DFT results

With DFT (r2SCAN), we obtain for Zr6Fe7 (R-3m) a formation energy of -0.1 eV per atom.